Calculated properties

1. Mg2SiO4 [Cmc2_1], point defect Si_Mg, Wyck. 4a, frac. coords. 0 0.36 0.17: HSE06 hybrid DFT (remark: further charges may be stable) transition level above valence band (+2/0) 5.26 eV, transition level below conduction band (+2/0) 1.49 eV
2. uranium iron silicide (UFe2Si2) [I4/mmm], (001) surface plane, terminated by half a plane of U over Si: r2SCAN meta-GGA surface energy 1.95 J/m2
3. SrAl2O4 [P21], (001) surface, ending in SrO over SrO, from the bulk band edges: r2SCAN meta-GGA ionization potential 5.77 eV
4. Li3BS3 [Pnma], point defect H_i, in the growth regime where the defect forms most readily: r2SCAN with HSE06 band edges formation energy with Fermi level in mid gap 1.34 eV
5. indium selenide (InSe2) [C2/m], (11-2) surface plane, terminated by 2 Se over In: r2SCAN+rVV10 theoretical gap at face 0.49 eV
6. barium indium oxide (Ba3In2O6) [I4/mmm], point defect Cl_O, atomic position 4e: 0, 0, 0.3: HSE06 hybrid DFT transition level above valence band (+1/0) 2.09 eV, transition level below conduction band (+1/0) 0.01 eV
7. high-temperature GeS2, point defect S_i: HSE06 hybrid DFT (remark: further charges may be stable) transition level above valence band (+2/0) 0.54 eV, transition level below conduction band (+2/0) 2.93 eV, transition level above valence band (0/-2) 3.45 eV, transition level below conduction band (0/-2) 0.02 eV
8. potassium aluminum bromide (KAl2Br7) [P2_1/c], (010) surface plane, terminated by 2 Br over KBr2: r2SCAN+rVV10 outer atoms move out from slab middle (Br) 0.06 Å
9. CdTe0.114S0.886 [F-43m], random alloy: r2SCAN+rVV10 volume 25.9 Å³/atom
10. zinc tin fluoride (ZnSnF6) [R-3]: r2SCAN meta-GGA nearest neighbours (Sn–F) 1.97 Å, nearest neighbours (Zn–F) 2.02 Å
11. La2SiO5 [P21/c], Si vacancy: r2SCAN with HSE06 band edges (remark: further charges may be stable) zero phonon line (electron capture at charge -3) 3.56 eV, relaxation energy (electron capture at charge -3) 1.78 eV, mean phonon energy (electron capture at charge -3) 45 meV, lower bound on the Huang Rhys factor (electron capture at charge -3) 39.8, classical barrier to nonradiative capture (electron capture at charge -3) 0.44 eV, emission peak if radiative (electron capture at charge -3) 1.78 eV
12. Y4Ag3Au [P4/mmm], (100) surface, ending in 4 Y over Ag3Au: r2SCAN meta-GGA work function 3.34 eV